DFT results

crystal & space group & system & method & bulk elastic modulus [GPa] \\
\hline
antiperovskite Mn3CuN & Pm-3m & - & DFT-r2SCAN & 133 \\
V$_4$As$_3$ (vanadium arsenide) & Cmcm & spin-unpolarized & DFT-r2SCAN & 166 \\
Mg$_2$TcO$_4$ (magnesium technetium oxide) & Imm2 & - & DFT-r2SCAN & 150 \\
Mn$_4$Ir$_2$H$_{11}$ (manganese iridium hydride) & P1 & - & DFT-r2SCAN & 71 \\